Calculated properties

We ran HSE06 on r2SCAN geometries on an O atom (neighbours Ga at 1.92 Å (which has 3 O), Ga at 1.92 Å (4 O), Zn at 1.99 Å (4 O), In at 2.36 Å (6 O); 2.85 Å from the defect) at an O vacancy holding one H (charge -1; as H on metal; the missing O was bonded to 1 In, 1 Ga and 2 Zn; nearest metals Ga at 1.7 Å, Zn at 2.1 Å, In at 2.5 Å, Zn at 2.9 Å and Zn at 3.5 Å) in amorphous multicomponent oxide with In, Ga and Zn cations in a mole ratio of 4:2:3 (remark: such values missed their lab check; a learned potential made the glass; it may ionize in a larger cell; metals trap two of the electrons, and in HSE06 such forms are almost never as stable as charge +1) and found that its ¹⁷O QCC (C_Q) is 4.53 MHz and its quadrupole asymmetry parameter η is 0.72. We ran HSE06 on r2SCAN geometries on an O atom (bonded to 3 In; to 4 In without the defect; 1.86 Å from the defect) at an O vacancy (charge +2; the missing O was bonded to 4 In; nearest metals In at 2.1 Å, In at 2.2 Å, In at 2.3 Å, In at 2.7 Å and In at 3.5 Å) in glassy In$_2$O$_3$ (remark: such values missed their lab check; a learned potential made the glass; the structure isn't a minimum in HSE06; includes a lasting rearrangement of the glass) and found that its ¹⁷O QCC (C_Q) is 6.72 MHz. We ran LAK on r2SCAN geometries on an O atom (bonded to 2 Ga and 1 Zn at 1.84 to 1.91 Å) in amorphous In-Ga-Zn oxide (In:Ga:Zn = 1:3:2) (defect-free, quenched sample 3) (remark: such values missed their lab check; a learned potential made the glass) and found that its ¹⁷O QCC (C_Q) is 5.24 MHz. When an O atom (bonded to 2 In and 2 Zn; 3.69 Å from the defect) at interstitial H (charge +1; as a hydroxyl; nearest metals Zn at 2.4 Å, Zn at 2.4 Å, Zn at 2.5 Å, Zn at 2.9 Å and Zn at 2.9 Å) in amorphous In-Zn-O with In:Zn = 1:3 is calculated with HSE06 on r2SCAN geometries (remark: such values missed their lab check; a learned potential made the glass), the ¹⁷O QCC (C_Q) is 2.76 MHz. When an O atom (bonded to 3 Ga at 1.85 to 2.00 Å) (the lower in coupling of 2 such) in glassy Ga$_2$O$_3$ (defect-free, quenched sample 3) is calculated with r2SCAN with semicore states (remark: such values missed their lab check; a learned potential made the glass), the ¹⁷O QCC (C_Q) is 5.65 MHz. We ran LAK on r2SCAN geometries on an O atom (bonded to 2 Ga and 1 Zn; 3.82 Å from the defect) at interstitial H (charge +1; as a hydroxyl; nearest metals Zn at 2.6 Å, In at 2.6 Å, In at 2.7 Å, Ga at 3.3 Å and Ga at 3.6 Å) in amorphous InGaZnO4 of low density (4.75 g/cm³) (remark: such values missed their lab check; a learned potential made the glass; includes a lasting rearrangement of the glass) and found that its ¹⁷O QCC (C_Q) is 5.31 MHz. We ran LAK on r2SCAN geometries on an O atom (bonded to 2 In and 1 Ga; 2.29 Å from the defect) at an O vacancy holding two H (charge +2; as one H on metal and a hydroxyl; the missing O was bonded to 2 In and 2 Zn; nearest metals In at 2.0 Å, Zn at 2.2 Å, In at 2.4 Å, Zn at 2.7 Å and Zn at 3.1 Å) in amorphous multicomponent oxide with In, Ga and Zn cations in a mole ratio of 3:1:1 (remark: such values missed their lab check; a learned potential made the glass; the sign means little, as η is near 1) and found that its ¹⁷O QCC (C_Q) is -1.92 MHz. We ran r2SCAN on an O atom (bonded to 2 Ga and 1 Zn; 2.94 Å from the defect) at an O vacancy (charge +2; the missing O was bonded to 2 In and 2 Ga; nearest metals Ga at 2.2 Å, In at 2.3 Å, In at 2.5 Å, Ga at 2.8 Å and Zn at 3.3 Å) in amorphous multicomponent oxide with In, Ga and Zn cations in a mole ratio of 4:1:1 (remark: such values missed their lab check; a learned potential made the glass; includes a lasting rearrangement of the glass) and found that its ¹⁷O QCC (C_Q) is 3.63 MHz and its quadrupole asymmetry parameter η is 0.70. We ran r2SCAN on an O atom (bonded to 1 In, 1 Ga and 1 Zn; to 1 In, 1 Ga and 2 Zn without the defect; 1.80 Å from the defect) at interstitial H (charge +1; as a hydroxyl; nearest metals In at 2.6 Å, In at 2.7 Å, In at 2.7 Å, Zn at 2.9 Å and Ga at 3.0 Å) in amorphous multicomponent oxide with In, Ga and Zn cations in a mole ratio of 3:1:2 (remark: such values missed their lab check; a learned potential made the glass; the structure isn't a minimum in HSE06) and found that its ¹⁷O QCC (C_Q) is 3.97 MHz and its quadrupole asymmetry parameter η is 0.89. We ran LAK on r2SCAN geometries on an O atom (bonded to 4 In at 2.14 to 2.35 Å) in amorphous In-Ga-O with In:Ga = 3:1 (defect-free, quenched sample 4) (remark: such values missed their lab check; a learned potential made the glass) and found that its ¹⁷O QCC (C_Q) is 2.68 MHz. We ran LAK on r2SCAN geometries on an O atom (bonded to 1 Ga and 3 Zn; 3.66 Å from the defect) at interstitial H (charge -1; as H on metal; nearest metals Zn at 1.6 Å, Zn at 1.6 Å, Zn at 2.6 Å, Zn at 2.8 Å and Zn at 3.5 Å) in amorphous Ga-Zn oxide (Ga:Zn = 1:2) (remark: such values missed their lab check; a learned potential made the glass; usually not the lowest form at this charge; includes a lasting rearrangement of the glass) and found that its ¹⁷O QCC (C_Q) is -1.74 MHz. When an O atom (bonded to 1 In and 2 Ga at 1.92 to 2.13 Å) in amorphous In-Ga-O with In:Ga = 2:1 (defect-free, quenched sample 2) is calculated with r2SCAN with semicore states (remark: such values missed their lab check; a learned potential made the glass), the ¹⁷O QCC (C_Q) is -3.50 MHz. When an O atom (bonded to 3 In at 1.99 to 2.08 Å) in amorphous In-Zn-O with In:Zn = 5:1 (defect-free, quenched sample 1) is calculated with r2SCAN (remark: such values missed their lab check; a learned potential made the glass), the ¹⁷O QCC (C_Q) is 5.14 MHz and the quadrupole asymmetry parameter η is 0.53. We ran HSE06 on r2SCAN geometries on an O atom (bonded to 2 In and 1 Ga; 3.90 Å from the defect) at interstitial H (charge -1; as a hydroxyl; nearest metals Ga at 2.3 Å, Zn at 2.3 Å, In at 2.6 Å, Ga at 2.8 Å and Ga at 3.0 Å) in amorphous In-Ga-Zn oxide (In:Ga:Zn = 1:2:1) (remark: such values missed their lab check; a learned potential made the glass; it may ionize in a larger cell; metals trap two of the electrons, and in HSE06 such forms are almost never as stable as charge +1) and found that its ¹⁷O QCC (C_Q) is 5.35 MHz. When an O atom (bonded to 2 In and 1 Ga; 2.78 Å from the defect) at an O vacancy holding two H (charge +2; as one H on metal and a hydroxyl; the missing O was bonded to 3 In and 1 Zn; nearest metals In at 1.9 Å, In at 2.3 Å, Zn at 2.6 Å, In at 2.8 Å and In at 3.4 Å) in amorphous In-Ga-Zn oxide (In:Ga:Zn = 10:1:1) is calculated with LAK on r2SCAN geometries (remark: such values missed their lab check; a learned potential made the glass), the ¹⁷O QCC (C_Q) is 3.74 MHz. We ran LAK on r2SCAN geometries on an O atom (bonded to 1 In, 1 Ga and 2 Zn; 3.23 Å from the defect) at an O vacancy (charge +2; the missing O was bonded to 4 Zn; nearest metals Zn at 2.0 Å, Zn at 2.1 Å, Zn at 2.2 Å, Zn at 2.8 Å and Zn at 3.3 Å) in amorphous In-Ga-Zn oxide (In:Ga:Zn = 1:1:4) (remark: such values missed their lab check; a learned potential made the glass; the sign means little, as η is near 1) and found that its ¹⁷O QCC (C_Q) is 2.10 MHz.